Calculated properties

The initial uptake of methylsilane with no inhibitor on bare Si(100), with buckled dimers (p(2×2)) versus dried amorphous SiO2, with strained, exposed Si and 1.4 free OH per nm² (precursor pressure at the surface 10 Pa) was studied in transition-state theory on HSE06-D3(BJ)//r²SCAN+rVV10 (no better than guessing on published processes) (remark: r2SCAN+rVV10 missed its lab check on sticking probabilities; first steps on ideal surfaces, not a film's selectivity; one patch of a glass that a learned potential made; the limits are for a further step that takes 1 s or no time; the slab has a lower form; this approach missed its lab check on selectivity; uptake on bare Si may be too low), where its lower bound on log10 of the ratio of the uptake rate on bare Si to that on dried SiO2 at 500 °C equals 2.3, its lower bound on log10 of the ratio of the uptake rate on bare Si to that on dried SiO2 at 600 °C equals 1.2, its log10 relative uptake rate on bare Si vs. dried SiO2 at 500 °C (upper limit) equals 4.3 and its log10 relative uptake rate on bare Si vs. dried SiO2 at 600 °C (upper limit) equals 5.5.